{"compound": "hexafluoroacetylacetone (enol) adsorbed on amorphous Si2N2O with 1.7 NH2, 3.4 OH and 3.4 NH per nm²", "system": "coverage 0.85 per nm², reacted: split into C5HO2F6 (unbound) and H (on N), 1 O-H bond opened", "method": "rev-vdW-DF2//r2SCAN+rVV10", "remark": "not checked against measurements; one small patch, and a learned potential made the glass; the surface is metastable, as it has a lower form; other products may be lower", "reactive adsorption energy from the gas (negative if exothermic) [eV]": -0.90}
{"compound": "a-InGaZnO₄ obtained at a quenching rate of 3 K ps⁻¹", "system": "O atom (bonded to 2 In and 1 Ga; 3.55 Å from the defect) at interstitial H (charge -1; as a hydroxyl; nearest metals Ga at 2.4 Å, Zn at 2.5 Å, Zn at 2.9 Å, Zn at 2.9 Å and Ga at 3.1 Å)", "method": "HSE06 on r2SCAN geometries", "remark": "such values missed their lab check; a learned potential made the glass; metals trap two of the electrons, and in HSE06 such forms are almost never as stable as charge +1", "quadrupole coupling C_Q of ¹⁷O [MHz]": 4.65}
{"compound": "free-standing (112) slab of tetragonal (P42/nmc) HfO₂ with 6 cation layers", "system": "clean slab with symmetry constraints, indexed to a 3.6 × 3.6 × 5.2 Å bulk cell", "method": "one-shot HSE06 on r2SCAN+rVV10 orbitals and geometries", "remark": "not checked against measurements; keeps its phase only while its symmetry is held", "surface energy (mean of both faces) [J/m2]": 1.7, "energy relative to the bulk monoclinic (P21/c) phase [meV per cation]": 796.0}
{"compound": "InP (F-43m) with O on 3.7% of the P sites (7.3×10²⁰ cm⁻³)", "system": "periodic array of neutral dopants, at the undoped r2SCAN+rVV10 lattice, no spin-orbit coupling", "method": "r²SCAN", "remark": "not checked against measurements; its carriers are neither clearly free nor bound", "computed mean energy of the impurity band in the gap (above the valence band edge) [eV]": 0.98, "computed bottom of the impurity band in the gap (above the valence band edge) [eV]": 0.09, "computed top of the impurity band in the gap (above the valence band edge) [eV]": 1.32, "filling of the impurity band in the gap [%]": 50, "share on O of the impurity band in the gap [%]": 7, "share on O's neighbors of the impurity band in the gap [%]": 41}
{"compound": "bare Ru(0001)", "system": "surface Ru atom (bonded to 9 Ru, and to Hf and Br of the adsorbate; level with the adsorbate-free surface's top heavy atom; one of 4 alike) beside intact adsorbed HfBr4, coverage 0.99 per nm²", "method": "r2SCAN ΔSCF on r2SCAN+rVV10 geometries", "remark": "its lab check passed, but had no case like this", "core-level Ru 3d5/2 binding energy (from the Fermi level, calibrated to one measured line) [eV]": 279.67, "core-level Ru 3d5/2 binding-energy shift (relative to the substrate's own line) [eV]": -0.32, "initial-state part of the Ru 3d5/2 shift (relative to the substrate's own line) [eV]": -0.36, "final-state (screening) part of the Ru 3d5/2 shift (relative to the substrate's own line) [eV]": 0.04}
{"compound": "InAs (F-43m) with Cd replacing 3.12% of the In atoms (5.6×10²⁰ cm⁻³)", "system": "regular array of uncharged dopant atoms, r2SCAN+rVV10-optimized cell of the undoped host, spin-orbit effects omitted", "method": "LAK on r2SCAN geometries", "remark": "the same calculation in HSE06 missed its lab check", "rise of the absorption edge (undoped host with as many holes in rigid bands) [eV]": 0.353, "optical effective mass (undoped host with as many holes in rigid bands) [m_e]": 0.490, "unscreened plasma energy (undoped host with as many holes in rigid bands) [eV]": 1.25}
{"compound": "hexafluoroacetylacetone (enol) adsorbed on bare Ir(111)", "system": "undissociated, 0.98 molecules/nm²", "method": "r2SCAN+rVV10", "shortest bond from adsorbate O to surface Ir [Å]": 2.04, "shortest bond from adsorbate C to surface Ir [Å]": 2.12, "largest change in C-O bond length on adsorption [Å]": 0.158, "largest change in C-C bond length on adsorption [Å]": 0.076, "largest change in C-F bond length on adsorption [Å]": 0.014}
{"compound": "Cu", "space_group": "Fm3̄m, No. 225", "system": "Mn_Cu at the unstable stacking fault along the 1/6[112̄] slip path on (111)", "method": "r²SCAN", "magnetic moment of Mn (on the site nearest the fault plane) [μB]": 3.90, "magnetic moment of Mn (far from the fault) [μB]": 3.86}
{"compound": "the gas-phase reaction HfCp2(OiPr)2 → HfCp2H(OiPr) + Me2CO", "method": "ωB97M-V//PBE0-D3(BJ)", "remark": "not checked against measurements", "activation enthalpy at 298 K (one step) [kJ/mol]": 210.6, "Gibbs energy of activation at 298 K and 1 bar (one step) [kJ/mol]": 213, "Gibbs energy of activation at 500 K and 1 bar (one step) [kJ/mol]": 214, "Gibbs energy of activation at 700 K and 1 bar (one step) [kJ/mol]": 214}
{"compound": "alpha-quartz SiO₂", "space_group": "P3₂21, No. 154", "system": "platinum in an interstitial position (Ptᵢ), total spin moment of 1 μB in the -1 charge state and 0 μB in the -2 charge state, with a metastable structure in the -2 charge state", "method": "DD-r2SCAN", "remark": "one charge is never the lowest (negative U); such barriers missed their lab check, and real ones can be far lower", "classical capture barrier from the configuration-coordinate curves (electron capture at charge -1) [eV]": 0.03, "Marcus capture barrier (electron capture at charge -1) [eV]": 0.06}
{"compound": "gas-phase dissociative ionization e⁻ + Pd(hfac) → Pd⁺ + hfac + 2 e⁻", "system": "hfac: hexafluoroacetylacetonato", "method": "B2GP-PLYP-D3(BJ)//ωB97X-D3(BJ)", "remark": "not checked against measurements", "thermochemical threshold energy at 0 K [eV]": 11.41}
{"compound": "the reaction MoO2I2* → MoOI2* + O* on Mo(321)", "method": "RPBE//rev-vdW-DF2", "remark": "this method puts whole depositions too far uphill; a bond is so stretched that an adsorbate may be little more than its pieces", "reaction energy (each species adsorbed separately) [eV]": -0.84}
{"compound": "gaseous Ga(MeCp)Me2", "system": "name: dimethyl(methylcyclopentadienyl)gallium", "method": "binary-encounter-Bethe (BEB) theory on Hartree-Fock orbitals with an ωB97M-V threshold", "remark": "not checked against measurements", "peak total electron-impact ionization cross section [Å²]": 22.5, "electron energy at the peak of the ionization cross section [eV]": 73}
{"compound": "monoclinic Ga₂O₃", "system": "oxygen-site nitrogen neighboring a gallium vacancy (N_O–V_Ga), charge +3, spin 1/2, on the Ga site with 4 O at a mean 1.84 Å and the O site with 3 Ga at a mean 1.91 Å, about Cs symmetry, nucleus: O with 1 N at 1.33 Å and 1 Ga at 1.98 Å, 1.33 Å from the atom with the most spin, mean of 2 alike", "method": "HSE06", "net p spin on the atom (in its PAW sphere) [electrons]": 0.121}
{"compound": "(111)-oriented CoSi₂ with a bare surface ending in the atomic planes Si, Co, Si", "system": "P atom (bonded to 3 H, and to Co of the surface) of intact adsorbed PH3, at a coverage of 0.91/nm²", "method": "r2SCAN ΔSCF on r2SCAN+rVV10 geometries", "remark": "not checked against measurements", "core-level P 2p3/2 binding-energy shift (relative to P bonded to 3 H in gaseous PH3, after adding the adsorbate-free surface's work function) [eV]": -1.01, "initial-state part of the P 2p3/2 shift (relative to P bonded to 3 H in gaseous PH3, after adding the adsorbate-free surface's work function) [eV]": 2.29, "final-state (screening) part of the P 2p3/2 shift (relative to P bonded to 3 H in gaseous PH3, after adding the adsorbate-free surface's work function) [eV]": -3.30}
{"compound": "clean C54-TiSi₂(001) surface", "system": "HfCl4 adsorbed on a full inhibitor layer of (dimethylamino)trimethylsilane (bound by SiMe3(NMe2) → SiC3H9* + C2H6N*; 1.3 per nm²), lateral cell area 1.57 nm², under 10 Pa of gas", "method": "transition-state theory on rev-vdW-DF2//r2SCAN+rVV10", "remark": "not checked against measurements; it binds more strongly between the inhibitors; the slab has a lower form; with estimated vibrations", "log10 of the equilibrium fractional coverage by the intact molecule, ignoring reactions (250 °C)": -9.2}
{"compound": "adsorbed CH₃C(CH₂)(CH₃)N on Si-terminated Mo₅Si₃(110)", "method": "RPBE//rev-vdW-DF2", "remark": "the same calculation in rev-vdW-DF2 missed its lab check", "formation energy (against CH4(g), NH3(g) and H2(g)) [eV]": 3.97}
{"compound": "monoclinic ZrO₂", "system": "oxygen-site carbon (C_O), charge +2, spin 1, on the O site with 3 Zr at a mean 2.09 Å, about C1 symmetry, nucleus: O with 3 Zr at 2.04 to 2.14 Å, 2.71 Å from the atom with the most spin", "method": "HSE06", "remark": "this charge is never the stable one; the ground state is unsure", "isotropic ¹⁷O hyperfine coupling a [MHz]": -8.89, "axial ¹⁷O hyperfine coupling b (A∥ = a + 2b) [MHz]": -3.95, "quadrupole coupling eQVzz/h of ¹⁷O [MHz]": -0.68, "field-gradient asymmetry η": 0.59, "net spin on the atom (in its Voronoi cell) [electrons]": 0.051, "net s spin on the atom (in its PAW sphere) [electrons]": 0.002}
{"compound": "W(110) (clean surface)", "system": "reaction Ru(tmm)(CO)3 → C7H5O3Ru* + H* (by C-H scission; Ru(tmm)(CO)3 = tricarbonyl(trimethylenemethane)ruthenium) at a full inhibitor layer of butanal (bound by butanal → C4H7O* + ½ H2; 4.0 per nm²), lateral cell area 1.48 nm², under 10 Pa of gas", "method": "transition-state theory on optB88-vdW//r2SCAN+rVV10", "remark": "not checked against measurements; an unconfirmed saddle; assumes that the H is carried off; the inhibitors move aside, over an unknown barrier; with estimated vibrations", "log10 of the net rate per site in s⁻¹, ignoring competing reactions (150 °C)": -23.2, "log10 of the net rate per site in s⁻¹, ignoring competing reactions (250 °C)": -19.4, "log10 of the net rate per site in s⁻¹, ignoring competing reactions (350 °C)": -16.8}
{"compound": "Pt5ZnAs", "space_group": "P4/mmm", "system": "r2SCAN structure", "method": "LAK + Boltzmann transport with a constant mean free path", "remark": "the same calculation in r2SCAN missed its lab check", "ordinary weak-field Hall coefficient at 295 K (negative if electron-like) (field along a) [×10⁻¹⁰ m³/C]": 5.67, "ordinary weak-field Hall coefficient at 295 K (negative if electron-like) (field along c) [×10⁻¹⁰ m³/C]": 2.54, "ordinary weak-field Hall coefficient at 295 K (negative if electron-like) (averaged over directions) [×10⁻¹⁰ m³/C]": 4.63}
{"compound": "Al(N(CH₃)₂)3 on the Al/Rh-terminated RhAl(110) surface", "method": "rev-vdW-DF2", "zero-point energy change on adsorption [eV]": 0.01, "net Bader charge on the adsorbate [e]": -0.23, "work function change on adsorption (one adsorbate per 1.77 nm²) [eV]": -0.63, "highest harmonic wavenumber of the adsorbate [cm-1]": 2995}
{"compound": "gas-phase reaction WOF4(AsH3) → WOF4 + AsH3", "method": "ωB97M(2)//PBE0-D3(BJ)", "remark": "this method missed its lab check", "bond dissociation enthalpy at 298 K [kJ/mol]": 39.2}
{"compound": "fluorinated monoclinic HfO2(-111), with 18.3 F per nm²", "system": "reaction HfH* + F* + H2(g) → HfH2* + HF(g) at a top Hf atom (originally bonded to already come out onto the surface, 6.3 Å from its site, and has 6 F), in a rebuilt form of the surface, 1.31 nm² cell", "method": "ωB97M-V//r2SCAN+rVV10", "remark": "not checked against measurements; the surface has many rebuilt forms, and lower ones may exist; the surface is metastable, as it has a lower form", "reaction energy of the ligand's uptake [eV]": 2.06}
{"compound": "amorphous gallium-zinc oxide (1:1 Ga:Zn)", "system": "O atom (bonded to 1 Ga and 3 Zn; 2.64 Å from the defect) at an O vacancy holding one H (charge +1; as H on metal; the missing O was bonded to 2 Ga and 2 Zn; nearest metals Ga at 1.8 Å, Zn at 2.0 Å, Ga at 2.5 Å, Zn at 2.7 Å and Zn at 2.9 Å)", "method": "r²SCAN", "remark": "such values missed their lab check; a learned potential made the glass", "quadrupole coupling C_Q of ¹⁷O [MHz]": 3.06, "field-gradient asymmetry η": 0.05}
{"compound": "adsorbate-free Si(100) with buckled Si-Si dimers in a p(2×2) arrangement", "system": "Br atom (in Br3Ti; bonded to Ti) of reacted TiBr4 (split into Br3Ti (on Si) and Br (on Si)), at a coverage of 0.85/nm²", "method": "PBEsol ΔSCF on r2SCAN+rVV10 geometries", "remark": "its lab check passed, but had no case like this; other products may be lower; less sure, as electrons probably drifted into a level that the hole pulls down", "core-level Br 3d5/2 binding energy (from the vacuum level of the adsorbate-free surface, calibrated to one measured line) [eV]": 73.92}
{"compound": "amorphous In-Ga-Zn-O (In:Ga:Zn = 2:3:1)", "system": "In atom (bonded to 6 O; 2.81 Å from the defect) at interstitial H (charge +1; as a hydroxyl; nearest metals Ga at 2.6 Å, In at 2.6 Å, Ga at 2.7 Å, In at 2.8 Å and In at 3.0 Å)", "method": "HSE06 on r2SCAN geometries", "remark": "such values missed their lab check, which had only other elements; a learned potential made the glass", "quadrupole coupling C_Q of ¹¹⁵In [MHz]": 360}
{"compound": "reaction BC* → B* + C* on Ru/Si-terminated CsCl-type RuSi(110)", "method": "harmonic transition-state theory on RPBE//rev-vdW-DF2", "log10 of the backward rate constant in s⁻¹ (300 °C, per site at unit coverages)": 9.1}
{"compound": "water-induced Si–Ge bond scission in aqueous SiH(SiH₃)₂-GeH₃ (a molecular model of SiGe)", "system": "extra explicit H2O: 3, medium: pure water, mechanism: direct with no adduct", "method": "LC-ωPBE-D3(BJ)/SMD//B3LYP-D4", "remark": "this method missed its lab check; ωB97M-V's barriers for Ge and SiGe are far above those from measured etch rates", "Gibbs energy barrier at 25 °C (largest rise from the reactants or any minimum reached first) [kJ/mol]": 149.7, "log10 of the Eyring rate per bond in s⁻¹ (25 °C, in pure water)": -13.4}
{"compound": "the gas-phase ligand exchange Mo(N(CH3)2)4 + BH3 → MoH(N(CH3)2)3 + BH2N(CH3)2", "method": "transition-state theory with Eckart tunneling on r2SCAN-D4//ωB97X-D3(BJ)", "remark": "not checked against measurements; in ωB97M-V at 300 °C it's limited by collisions, so only an upper bound; needs a change of spin, so may be far slower; overstated, as the saddle lies below the reactants", "log10 of the rate constant in cm³ molecule⁻¹ s⁻¹ (100 °C, singlet path, high-pressure limit)": -9.2, "log10 of the rate constant in cm³ molecule⁻¹ s⁻¹ (200 °C, singlet path, high-pressure limit)": -9.2, "log10 of the rate constant in cm³ molecule⁻¹ s⁻¹ (300 °C, singlet path, high-pressure limit)": -9.1, "log10 of the rate constant in cm³ molecule⁻¹ s⁻¹ (400 °C, singlet path, high-pressure limit)": -9.1}
{"compound": "Cr + Mn system (two neutral atoms in free space)", "system": "lowest electronic state found, relative to the separated-atom limit", "method": "scalar-relativistic MP2", "remark": "not checked against measurements", "interaction energy (2.2 Å apart) [eV]": 0.363}
{"compound": "gas-phase reaction HfCl4(OH2) → HfCl4 + H2O", "method": "ωB97M(2)//PBE0-D3(BJ)", "remark": "not checked against measurements", "bond dissociation enthalpy at 298 K [kJ/mol]": 62.6}
{"compound": "amorphous In-Ga-Zn oxide (In:Ga:Zn = 1:4:1)", "system": "O vacancy (charge +1; the missing O was bonded to 1 In and 2 Ga; nearest metals Ga at 1.8 Å, Ga at 2.0 Å, In at 3.1 Å, Ga at 3.2 Å and Zn at 3.3 Å)", "method": "HSE06", "remark": "not checked against measurements; a learned potential made the glass", "energy relative to the mean of the two neighbouring charge states (positive if this form is never stable) [eV]": 1.18}